Simulation summary

HfN (space group Fm-3m), randomly distributed substitutional O on N sites, 12.0 per 100 lattice sites, or 24% of the N sites by r²SCAN on PBEsol geometries -> Fermi-level DOS per atom 0.29 states/(eV atom)
Co (space group P63/mmc), free-standing 0.93 nm diameter [10-10] nanowire, 28 atoms per repeat by PBEsol -> Fermi-level DOS per atom 1.07 states/(eV atom)
Ta2N (space group P-3m1), randomly placed H atoms on N sites, 3.0 per 100 lattice sites, or 9% of the N sites by LDA on PBEsol geometries -> Fermi-level DOS per atom 0.41 states/(eV atom)
Rh (space group Fm-3m), free-standing 0.4 nm thick (110) film, 3 atomic layers by RPBE on rescaled r²SCAN geometries (remark: functionals differ widely on its moments) -> Fermi-level DOS per atom 2.14 states/(eV atom)